Calculated properties

crystal, space group, system, theory, remark, result
(101) face of alpha-cristobalite SiO2 carrying 4.9 hydroxyls per square nanometre as single silanols, -, "C atom (in a molecule with no bond to the surface; bonded to 2 C; one of 2 alike) of intact adsorbed 3-hexyne, surface coverage 0.61 nm⁻²", PBEsol ΔSCF on r2SCAN+rVV10 geometries, not checked against measurements, core-level C 1s binding-energy shift (relative to C bonded to 2 C in gaseous hexyne) 0.09 eV
amorphous InGaZnO4 (cooled at 270 K/ps), -, "O atom (bonded to 2 In, 1 Ga and 1 Zn; 3.36 Å from the defect) at an O vacancy (charge 0; the missing O was bonded to 2 In and 2 Zn; nearest metals In at 1.4 Å, Zn at 2.0 Å, Zn at 2.0 Å, Zn at 3.3 Å and Ga at 3.3 Å)", DFT-r2SCAN, such values missed their lab check; a learned potential made the glass; the structure isn't a minimum in HSE06; includes a lasting rearrangement of the glass, oxygen-17 quadrupolar coupling C_Q 2.86 MHz; EFG tensor asymmetry 0.51
W(110) (clean surface), -, "reaction [C2H3O2]* + WCl5 → Cl* + [C2H3O2]WCl4* at a full inhibitor layer of acetic acid (bound by AcOH → C2H3O2* + ½ H2; 7.4 per nm²), less one molecule per cell,, 1.48 nm² surface unit cell, gas-phase pressure of 10 Pa", transition-state theory on optB88-vdW//r2SCAN+rVV10, "not checked against measurements; a structure isn't fully relaxed; an upper limit; each molecule is taken to wait as the bound ion; from a constrained structure, not a true saddle; the adsorbed precursor is ionized, so this holds only at about one per cell; the true top may be higher; with estimated vibrations", "k_B T² d ln k/dT for the reaction from the adsorbed state at 400 °C 2.26 eV; common logarithm of the forward reaction rate coefficient (per second, from the adsorbed state) at 400 °C -4.3"
amorphous SiO2 network averaging 1/6 OH group per Si atom (model stoichiometry Si36O75H6), -, "reaction Si-OH + HCl → Si-Cl + H2O of one molecule with one Si-OH bond, at one 1.62 Å bond picked as typical, with the attacked Si bonded to 4 O, and the leaving O to 1 H and 1 Si at an angle of 115° to the bond, with the molecule beside it, before it reacts", r2SCAN+rVV10, the glass is a bond-switching model, Bader effective charge of the Si being attacked 3.27 e; q_Bader(leaving O) -1.46 e; QTAIM charge of the molecule's Cl atom -0.42 e; Bader charge of the transferred hydrogen 0.40 e
surface reaction SiH3CH3_ads → CH3_ads + SiH3_ads at the Ni/Si-terminated (111) surface of NiSi, -, -, harmonic transition-state theory on RPBE//rev-vdW-DF2, "the reactant is unbound in this method, so this means little", log₁₀ of the forward rate constant k_f (s⁻¹) at 200 °C -4.4; log₁₀ of the forward rate constant k_f (s⁻¹) at 300 °C -1.6; log₁₀ of the forward rate constant k_f (s⁻¹) at 400 °C 0.3
diamond cubic silicon, Fd-3m, "(H_i–Sn_Si) defect complex, spin-polarized, total moment 0 μB at charge state +1 and 1 μB at charge state 0, not the lowest-energy structure but a metastable one at charge state +1", DD-r2SCAN, "one charge is never the lowest (negative U); such barriers missed their lab check, and real ones can be far lower", classical barrier for hole capture at charge state 0 (configuration-coordinate diagram) 0.00 eV; Marcus barrier for valence-band hole capture by the 0 charge state 0.01 eV
beta-silicon nitride, P6_3/m, "Sc_Si, charge state -1", DFT-r2SCAN, -, Sc displacement from the ideal lattice site 0.14 angstrom
adsorbed N atom on the Ir(111) surface, -, "nitrogen coverage of 1.7 nm⁻², most stable position", r2SCAN+rVV10 on rescaled rev-vdW-DF2 geometries, the same calculation in rev-vdW-DF2 missed its lab check on pure metals, nitrogen adsorption energy ΔE_ads referenced to NH3(g) − 3/2 H2(g) (negative values are exothermic) 0.69 eV
gas-phase reaction Te(NHMe)2 → TeH(NHMe) + HN=CH2, -, -, r2SCAN-D4//PBE0-D3(BJ), not checked against measurements, one-step enthalpy of the transition state relative to the reactants at 298 K 166.8 kJ mol⁻¹
reaction [Ti(C4H4O6)(OH)2(H2O)2](aq) ⇌ [Ti(C4H3O6)(OH)2(H2O)]⁻(aq) + H2O + H⁺(aq), -, "ligand, in any protonation state: L-tartrate", LC-ωPBE-D3(BJ)/SMD//B3LYP-D4 with no outer waters and a literature proton hydration energy, the same calculation in ωB97M-V/SMD missed its lab check; the method's mean absolute error on like measurements is 4.1 log units, pK_a at 25 °C 1.1
non-crystalline In–Ga–Zn oxide with [In]:[Ga]:[Zn] = 5:1:6, -, "O atom (neighbours Zn at 1.91 Å (which has 4 O), In at 2.15 Å (5 O), In at 2.35 Å (6 O), In at 2.43 Å (6 O); 2.79 Å from the defect) at an O vacancy (charge +2; the missing O was bonded to 2 In and 2 Zn; nearest metals Zn at 1.9 Å, In at 2.2 Å, In at 2.3 Å, Zn at 2.6 Å and Ga at 3.2 Å)", r2SCAN with a full core hole, such values missed their lab check; a learned potential made the glass, "ΔE_onset (O K-edge XAS, relative to the same atom without the defect) -0.45 eV; change in oxygen K-edge X-ray absorption centroid energy from that of the same atom without the defect -0.11 eV"
the reaction AlH(CH3)2Cl* → AlH(CH3)Cl* + CH3* on Al-terminated γ-TiAl(110), -, -, harmonic transition-state theory on rev-vdW-DF2, "this method missed its lab check on barriers; a lower path, on which other bonds change too, may exist; further bonds break past the saddle", "common logarithm of the rate constant of the back reaction in s⁻¹ per site, at 300 °C and unit coverages 8.9"
an isolated pair of neutral H and V atoms, -, "lowest electronic state found, spin-unrestricted", scalar-relativistic MP2, unlike r2SCAN's, number of spin-up minus spin-down electrons with the atoms 0.6 Å apart 2
polar orthorhombic (Pca21) Hf0.5Zr0.5O2 with Ca on 3.12% of the cation sites and compensating vacancies on 1.56% of the O sites, -, "stress-free, one quasi-random Zr16Hf15CaO63 cell, uniform polarization reversal through the tetragonal structure", r2SCAN+rVV10, -, cell volume per cation at the saddle point 33.69 Å^3; calculated VBM–CBM gap (at the transition state) 4.35 eV
monoclinic HfO2, P21/c, "interstitial Fe, charge +3, 3 unpaired electrons, no free-carrier scattering, averaged over directions", PBEsol (partly with r2SCAN force constants) + T-matrix and Boltzmann transport, the same calculation in r2SCAN missed its lab check on dopants that give free carriers; the defect's scattering is probably a little low; leaves out scattering by the defect's spin or reorientation; the host's anharmonic force constants fit less well than usual, "κ_L at room temperature with 1 × 10¹⁷ defects/cm³ 13.1 W m⁻¹ K⁻¹; κ_ph (T = 300 K, n_def = 1 × 10¹⁸ cm⁻³) 13.1 W m⁻¹ K⁻¹; κ_L at room temperature with 1 × 10¹⁹ defects/cm³ 12.7 W m⁻¹ K⁻¹; phonon thermal conductivity at room temperature and a defect density of 1 × 10²⁰ cm⁻³ 10.2 W m⁻¹ K⁻¹; lattice thermal conductivity (LTC) with 1 × 10^21 defects/cm^3 at room temperature 5.28 W m⁻¹ K⁻¹"
gaseous RhCp(NMe3), -, name: (cyclopentadienyl)(trimethylamine)rhodium, binary-encounter-Bethe (BEB) theory on Hartree-Fock orbitals with an ωB97M-V threshold, not checked against measurements; Hartree-Fock's electronic state may differ from DFT's, "k_ion (Maxwellian electrons, k_BT = 2 eV) 2.3e-15 m³/s; k_ion (Maxwellian electrons, k_BT = 3 eV) 1.1e-14 m³/s; k_ion (Maxwellian electrons, k_BT = 5 eV) 5e-14 m³/s; k_ion (Maxwellian electrons, k_BT = 10 eV) 2.1e-13 m³/s"